Within LAK on r2SCAN geometries, an O atom (neighbours Zn at 1.94 Å (which has 4 O), Zn at 1.94 Å (4 O), Zn at 2.02 Å (4 O), In at 2.22 Å (4 O); 2.97 Å from the defect) at an O vacancy (charge +1; the missing O was bonded to 1 In and 3 Zn; nearest metals In at 1.8 Å, Zn at 2.2 Å, Zn at 2.4 Å, Zn at 2.5 Å and Ga at 3.5 Å) in amorphous InGaZnO4 (cooled at 270 K/ps) (remark: a learned potential made the glass; it may ionize in a larger cell; this form is never the stable one in HSE06) is found to have a s contribution to the local spin moment in the PAW sphere of 0.010 electrons and an atomic p spin population (PAW sphere) of 0.087 electrons.